Simulation summary

KNaI2 [R-3m] by r2SCAN → volume 39 Å³ per atom
GaS (gallium(II) sulfide), sheet, +1.2% in-plane biaxial strain by LDA → ionization energy 6.2 eV
KSrNbTaO6 [F-43m], using the KSrNbBiO6 cell parameters by revTPSS → density of states within about 0.2 eV of the Fermi level 0.205 states/eV per atom
KLiO [F-43m] by MACE-MPA-0 (machine-learned potential) → volume 17 Å³ per atom